Task: estimate the r2SCAN+rVV10 result for a ferroelectric o-phase (Pca21) Hf0.5Zr0.5O2 (111) layer between two grounded Ru (0001) contacts (6 cation planes thick, ordered alloy, hcp Ru strained to fit the film, abrupt single-domain model, polarization counted from cubic fluorite, with Al in place of all the outermost cations and 1/2 O removed for each outermost cation at its top interface, polarized toward the top interface, planes counted from the interface that the polarization points away from) (remark: not checked against measurements).
Answer: out-of-plane polar cation–anion displacement in cation layer 1 0.15 angstrom, out-of-plane polar cation–anion displacement in cation layer 2 0.18 angstrom, out-of-plane polar cation–anion displacement in cation layer 3 0.17 angstrom, out-of-plane polar cation–anion displacement in cation layer 4 0.18 angstrom and out-of-plane polar cation–anion displacement in cation layer 5 0.15 angstrom

Task: estimate the r2SCAN+rVV10 result for a short-circuited MoN(0001)/Ga0.67Sc0.33N(0001)/MoN(0001) capacitor with a wurtzite film and Mo-terminated electrodes (8 cation planes thick, ordered alloy with zigzag chains of the rarer cation, NiAs-type MoN strained to fit the film, single domain, planes counted from the interface that the polarization points away from) (remark: not checked against measurements; an interface reacted).
Answer: out-of-plane polar cation–anion displacement in cation layer 1 1.19 angstrom, out-of-plane polar cation–anion displacement in cation layer 2 0.59 angstrom, out-of-plane polar cation–anion displacement in cation layer 3 0.57 angstrom, out-of-plane polar cation–anion displacement in cation layer 4 0.58 angstrom, out-of-plane polar cation–anion displacement in cation layer 5 0.59 angstrom and out-of-plane polar cation–anion displacement in cation layer 6 0.61 angstrom

Task: estimate the r2SCAN+rVV10 result for a (001)-oriented SrRuO3/P4mm-PbTiO3/SrRuO3 heterostructure with SrO-terminated electrodes under short-circuit boundary conditions (17 cation layers, TiO2-terminated, -3% biaxial strain, cubic perovskite SrRuO3 strained to match the film, abrupt interfaces, single domain, layers numbered from the interface the polarization points away from) (remark: not checked against measurements).
Answer: out-of-plane polar cation–anion displacement in cation layer 1 0.42 angstrom, out-of-plane polar cation–anion displacement in cation layer 2 0.47 angstrom, out-of-plane polar cation–anion displacement in cation layer 3 0.39 angstrom, out-of-plane polar cation–anion displacement in cation layer 4 0.48 angstrom, out-of-plane polar cation–anion displacement in cation layer 5 0.39 angstrom and out-of-plane polar cation–anion displacement in cation layer 6 0.47 angstrom

Task: estimate the r2SCAN+rVV10 result for a shorted capacitor of wurtzite Al0.67Sc0.33N (0001) between Pt(111) electrodes (8 cation planes thick, ordered alloy with zigzag chains of the rarer cation, fcc Pt strained to fit the film, abrupt single-domain model, planes counted from the interface that the polarization points away from) (remark: not checked against measurements).
Answer: out-of-plane polar cation–anion displacement in cation layer 1 0.45 angstrom, out-of-plane polar cation–anion displacement in cation layer 2 0.52 angstrom, out-of-plane polar cation–anion displacement in cation layer 3 0.52 angstrom, out-of-plane polar cation–anion displacement in cation layer 4 0.51 angstrom, out-of-plane polar cation–anion displacement in cation layer 5 0.51 angstrom and out-of-plane polar cation–anion displacement in cation layer 6 0.51 angstrom

Task: estimate the r2SCAN+rVV10 result for a (001)-oriented LaNiO3/P4mm-PbZr0.5Ti0.5O3/LaNiO3 heterostructure with NiO2-terminated electrodes under short-circuit boundary conditions (17 cation planes thick, ending in PbO, ordered alloy, cubic perovskite LaNiO3 strained to fit the film, abrupt single-domain model, planes counted from the interface that the polarization points away from) (remark: not checked against measurements; the electrode is strained by up to 5.1%).
Answer: out-of-plane polar cation–anion displacement in cation layer 1 0.33 angstrom, out-of-plane polar cation–anion displacement in cation layer 2 0.29 angstrom, out-of-plane polar cation–anion displacement in cation layer 3 0.39 angstrom, out-of-plane polar cation–anion displacement in cation layer 4 0.31 angstrom, out-of-plane polar cation–anion displacement in cation layer 5 0.41 angstrom and out-of-plane polar cation–anion displacement in cation layer 6 0.31 angstrom

Q: What does r2SCAN+rVV10 give for a metal-ferroelectric-metal stack of (001)-oriented P4mm PbTiO3 and Pt(001) electrodes at zero bias (17 cation planes thick, ending in PbO, fcc Pt strained to fit the film, abrupt single-domain model, with Ca in place of all the outermost cations at its top interface, polarized toward the top interface, planes counted from the interface that the polarization points away from) (remark: not checked against measurements)?
A: The out-of-plane polar cation–anion displacement in cation layer 1 is 0.35 angstrom, the out-of-plane polar cation–anion displacement in cation layer 2 is 0.18 angstrom, the out-of-plane polar cation–anion displacement in cation layer 3 is 0.26 angstrom, the out-of-plane polar cation–anion displacement in cation layer 4 is 0.21 angstrom, the out-of-plane polar cation–anion displacement in cation layer 5 is 0.25 angstrom and the out-of-plane polar cation–anion displacement in cation layer 6 is 0.21 angstrom.

Q: What does r2SCAN+rVV10 give for a (001)-oriented SrRuO3/P4mm-BaTiO3/SrRuO3 heterostructure with SrO-terminated electrodes under short-circuit boundary conditions (17 cation planes thick, ending in TiO2, cubic perovskite SrRuO3 strained to fit the film, abrupt single-domain model, with Al in place of all the outermost cations at its top interface, polarized toward the top interface, planes counted from the interface that the polarization points away from) (remark: not checked against measurements)?
A: The out-of-plane polar cation–anion displacement in cation layer 1 is 0.14 angstrom, the out-of-plane polar cation–anion displacement in cation layer 2 is 0.13 angstrom, the out-of-plane polar cation–anion displacement in cation layer 3 is 0.14 angstrom, the out-of-plane polar cation–anion displacement in cation layer 4 is 0.13 angstrom, the out-of-plane polar cation–anion displacement in cation layer 5 is 0.14 angstrom and the out-of-plane polar cation–anion displacement in cation layer 6 is 0.13 angstrom.